Simulation summary

grain-boundary Ge in bcc Mo, S3 (112)[1-10] symmetric tilt boundary (0.73 nm² per solute atom) was studied in PBEsol (remark: only its sign in r2SCAN was checked against measurements), where its Rice-Wang change in work of separation per solute atom, solute at its most stable site on either fracture surface (negative if embrittling) equals -1.61 eV.
Within r²SCAN, fcc Cu symmetric tilt Σ5 (210)/[001] GB with F solute (0.86 nm² per solute atom) (remark: only its sign was checked against measurements) is found to have a Rice-Wang change in work of separation per solute atom, solute at its most stable site on either fracture surface (negative if embrittling) of -1.60 eV and a solute-induced change in work of separation, with the solute at its most stable site on either fracture surface of -0.30 J/m^2.
Within r²SCAN, Cr at the symmetric [1-210] tilt grain boundary with (10-12) boundary plane in hcp Ru (0.69 nm² per solute atom) (remark: only its sign was checked against measurements) is found to have a Rice-Wang change in work of separation per solute atom, solute at its most stable site on either fracture surface (negative if embrittling) of -0.07 eV and a solute-induced change in work of separation, with the solute at its most stable site on either fracture surface of -0.02 J/m^2.